{"formula": "CrFeIr₆", "sg": "No. 51", "xc": "PBEsol+DMFT", "remark": "not the ground state", "maximum long-time d-shell magnetic moment in the paramagnetic phase [Bohr magnetons]": 1.587, "maximum short-time (τ = 0) d-shell moment [Bohr magnetons]": 2.317, "quasiparticle mass enhancement factor m*/mb": 1.828}
{"formula": "Nb₂Co₃Zn₂ (0001)", "sg": "No. 166", "case": "film thickness 12.6 Å", "xc": "PBEsol+DMFT", "maximum long-time d-shell magnetic moment in the paramagnetic phase [Bohr magnetons]": 0.479, "maximum short-time (τ = 0) d-shell moment [Bohr magnetons]": 1.754, "quasiparticle mass enhancement factor m*/mb": 1.541}
{"formula": "V3Al", "sg": "P4/mmm", "xc": "PBEsol+DMFT", "maximum long-time d-shell magnetic moment in the paramagnetic phase [Bohr magnetons]": 0.237, "maximum short-time (τ = 0) d-shell moment [Bohr magnetons]": 1.932, "quasiparticle mass enhancement factor m*/mb": 1.295}
{"formula": "Hf₂ZrVN₄ (112̄0)", "sg": "No. 160", "case": "film thickness 4.7 Å", "xc": "PBEsol+DMFT", "maximum long-time d-shell magnetic moment in the paramagnetic phase [Bohr magnetons]": 0.282, "maximum short-time (τ = 0) d-shell moment [Bohr magnetons]": 1.776, "quasiparticle mass enhancement factor m*/mb": 1.141}
{"formula": "Ti3CrN4", "sg": "Pmmm", "case": "neutral H interstitial, 32-atom cell", "xc": "PBEsol+DMFT", "maximum long-time d-shell magnetic moment in the paramagnetic phase [Bohr magnetons]": 2.279, "maximum short-time (τ = 0) d-shell moment [Bohr magnetons]": 2.658}
{"formula": "LaNi₂Ga (101̄0)", "sg": "No. 194", "case": "film thickness 7.2 Å", "xc": "PBEsol+DMFT", "maximum long-time d-shell magnetic moment in the paramagnetic phase [Bohr magnetons]": 0.074, "maximum short-time (τ = 0) d-shell moment [Bohr magnetons]": 1.003, "quasiparticle mass enhancement factor m*/mb": 1.221}
{"formula": "TiCoCu", "sg": "P4/nmm", "xc": "PBEsol+DMFT", "maximum long-time d-shell magnetic moment in the paramagnetic phase [Bohr magnetons]": 0.364, "maximum short-time (τ = 0) d-shell moment [Bohr magnetons]": 1.616}
{"formula": "Mo₃VS₃Se₅", "sg": "No. 156", "xc": "PBEsol+DMFT", "maximum long-time d-shell magnetic moment in the paramagnetic phase [Bohr magnetons]": 0.554, "maximum short-time (τ = 0) d-shell moment [Bohr magnetons]": 1.839}
{"formula": "Pt₂Ni₃ (101)", "sg": "No. 139", "case": "film thickness 5.3 Å", "xc": "PBEsol+DMFT", "maximum long-time d-shell magnetic moment in the paramagnetic phase [Bohr magnetons]": 0.804, "maximum short-time (τ = 0) d-shell moment [Bohr magnetons]": 1.066, "quasiparticle mass enhancement factor m*/mb": 3.681}
{"formula": "CaCu3O4", "sg": "Pm-3n", "xc": "PBEsol+DMFT", "maximum long-time d-shell magnetic moment in the paramagnetic phase [Bohr magnetons]": 0.805, "maximum short-time (τ = 0) d-shell moment [Bohr magnetons]": 0.927}
{"formula": "Nb₂NiAs (010)", "sg": "No. 11", "case": "film thickness 3.6 Å", "xc": "PBEsol+DMFT", "maximum long-time d-shell magnetic moment in the paramagnetic phase [Bohr magnetons]": 0.199, "maximum short-time (τ = 0) d-shell moment [Bohr magnetons]": 1.781, "quasiparticle mass enhancement factor m*/mb": 1.218}
{"formula": "Co2Si", "sg": "Pnma", "xc": "PBEsol+DMFT", "maximum long-time d-shell magnetic moment in the paramagnetic phase [Bohr magnetons]": 0.261, "maximum short-time (τ = 0) d-shell moment [Bohr magnetons]": 1.397, "quasiparticle mass enhancement factor m*/mb": 1.528}
{"formula": "Co₄Ru₃Ni", "sg": "No. 115", "xc": "PBEsol+DMFT", "maximum long-time d-shell magnetic moment in the paramagnetic phase [Bohr magnetons]": 0.571, "maximum short-time (τ = 0) d-shell moment [Bohr magnetons]": 1.577, "quasiparticle mass enhancement factor m*/mb": 1.698}
{"formula": "MnPbTeO₆", "sg": "No. 149", "xc": "PBEsol+DMFT", "remark": "not the ground state", "maximum long-time d-shell magnetic moment in the paramagnetic phase [Bohr magnetons]": 2.959, "maximum short-time (τ = 0) d-shell moment [Bohr magnetons]": 3.158}
{"formula": "Zr2TiAl3", "sg": "P63/mmc", "case": "(10-10) surface, 4.7 Å film", "xc": "PBEsol+DMFT", "maximum long-time d-shell magnetic moment in the paramagnetic phase [Bohr magnetons]": 0.343, "maximum short-time (τ = 0) d-shell moment [Bohr magnetons]": 1.690, "quasiparticle mass enhancement factor m*/mb": 1.101}
{"formula": "211 MAX phase Nb₂AlC", "case": "Li_Al defect, 1/8 substitution", "xc": "PBEsol+DMFT", "maximum long-time d-shell magnetic moment in the paramagnetic phase [Bohr magnetons]": 0.093, "maximum short-time (τ = 0) d-shell moment [Bohr magnetons]": 1.698}